First-principles data

PBEsol run on In5AlAs2Sb4 (Pmm2), neutral In vacancy (site 5 of 5), 24-atom cell finished: average outward relaxation of the first-neighbor shell around the defect = -0.324 Å, largest host-atom relaxation distance = 2.206 Å
PBEsol run on NpAs2 (#129), neutral As monovacancy (5-fold site), 24-atom supercell finished: average outward relaxation of the first-neighbor shell around the defect = 0.013 Å, largest host-atom relaxation distance = 0.096 Å